DFT results

## zinc-blende GaAs (F-43m), Ta on Ga's site, charge +1, spin 1/2, about D2d symmetry, nucleus: As with 3 Ga at 2.48 to 2.50 Å and 1 Ta at 2.50 Å, 2.5 Å from the atom with the most spin, mean of 4 alike
HSE06 results
⁷⁵As nuclear quadrupole coupling constant: -73.6 MHz
nuclear quadrupole coupling asymmetry η: 0.14
Voronoi atomic spin population ρ: 0.004 electrons
spin-up minus spin-down s occupation in the atom's PAW sphere: -0.002 electrons
PAW-sphere p spin population of the atom: -0.019 electrons
d contribution to the site's PAW-sphere spin magnetisation: 0.006 electrons